Computed values

GeBiSbS4 (space group R3m), -1% biaxial strain in the (0001) plane
functional: DFT-LDA
V/N: 21.9 Å^3/atom

Ti4MgO8 (space group R-3m)
functional: DFT (PBEsol)
V/N: 11.1 Å^3/atom

Hg3Cd3S5Se (space group P3m1), -2% (0001) biaxial strain
functional: r2SCAN meta-GGA
V/N: 25.8 Å^3/atom

SnSTe (space group P-3m1)
functional: optB88-vdW
V/N: 29.6 Å^3/atom